Simulation summary

monoclinic Al₂Si₈C₉O in Cm | r2SCAN+rVV10 | volume 10.5 Å³/atom
monoclinic AlV₃O₉ in C2/c | DFT (r2SCAN) | net moment 0.00 μB/atom
Fm-3m LiCl(100) on I4/mcm KInTe2(110) | r2SCAN+rVV10 with HSE06 band edges | valence offset (film less substrate) -3.86 eV | conduction offset (film less substrate) 2.43 eV
Nb₂CS₂/single-layer MoSe₂ junction | r2SCAN+rVV10 with HSE06 band edges (remark: this method failed a lab check: a barrier's change between two contacts, against spectra) | electron barrier 1.66 eV | hole barrier 0.147 eV
cubic ZrN (100)/W (100) (Pm-3n) | r2SCAN+rVV10 | work of separation 3.18 J/m² | shortest distance across 2.27 Å | contact potential -3.03 eV
Cu/Ge (001) interface | DFT (r2SCAN) | interface energy 1.17 J/m²
cubic FeNi₃ (100)/cubic KI (100) | r2SCAN+rVV10 (remark: this method failed a lab check: work of separation) | work of separation 0.623 J/m²
cubic RbF (100) on orthorhombic PdS₂ (001) | r2SCAN+rVV10 with HSE06 band edges | valence offset (film less substrate) -2.25 eV | conduction offset (film less substrate) 4.58 eV